Calculated properties

orthorhombic Ti6O [No. 65], (010) facet, 12.2 Å thick film
functional: v2-sregTM
DOS within ~0.2 eV of E_F: 1.078 states/eV per atom

HfMoGe [Pnma], (100) surface, 13.9 Å film
functional: rMS-RPBEl
DOS within ~0.2 eV of E_F: 0.516 states/eV per atom

La2Au2Ga [P4/mbm], (100) surface, 3.9 Å film
functional: r2SCAN meta-GGA
DOS within ~0.2 eV of E_F: 0.949 states/eV per atom

orthorhombic Mg2ZnSi [No. 38], (010) facet, 9.7 Å thick film
functional: r2SCAN meta-GGA
remark: doubtful
DOS within ~0.2 eV of E_F: 0.315 states/eV per atom

TiWMoAl [F-43m], (110) surface, 8.8 Å film
functional: DFT-LDA
DOS within ~0.2 eV of E_F: 0.777 states/eV per atom

Ca6IrAg5 [Cmmm], (100) surface, 7.6 Å film
functional: HSE06 hybrid DFT
remark: doubtful
DOS within ~0.2 eV of E_F: 0.355 states/eV per atom

tetragonal SrPd2Ge2 [No. 139]
functional: DFT (PBEsol)
DOS within ~0.2 eV of E_F: 0.548 states/eV per atom

AuInBi [P63mc], (11-20) surface, 9.0 Å film
functional: DFT-LDA
DOS within ~0.2 eV of E_F: 0.339 states/eV per atom

CaCo2Si2, (100)-oriented slab, around 10 angstroms thick, outermost cobalt swapped out for palladium
functional: HISS
DOS within ~0.2 eV of E_F: 0.344 states/eV per atom

NbPt, (100) film, about 9 Å thick, with Ti for the outermost Nb
functional: PBEsol+SOC
DOS within ~0.2 eV of E_F: 1.321 states/eV per atom

FeCo5Zn2 [I4/mmm]
functional: MS1
DOS within ~0.2 eV of E_F: 0.403 states/eV per atom
near-E_F spin polarization: -19.47 %
maximum local spin moment: 2.770 μB

HfPdZn4 [P4/mmm], (101) surface, 11.5 Å film
functional: HSE06 hybrid DFT
DOS within ~0.2 eV of E_F: 0.424 states/eV per atom

tetragonal Ba2CaReO6, (100) facet, 11.8 Å thick film
functional: MGGAC
DOS within ~0.2 eV of E_F: 0.560 states/eV per atom

monoclinic VB3 [No. 12]
functional: HSE06 hybrid DFT
DOS within ~0.2 eV of E_F: 0.141 states/eV per atom

rhombohedral MgHfSn2 [No. 166]
functional: r2SCAN meta-GGA
DOS within ~0.2 eV of E_F: 0.361 states/eV per atom
avg. Fermi velocity v_F: 8.398 10⁵ m/s

orthorhombic FeB [No. 62], (001) facet, 7.9 Å thick film
functional: WC
DOS within ~0.2 eV of E_F: 0.676 states/eV per atom
near-E_F spin polarization: -47.28 %
maximum local spin moment: 1.786 μB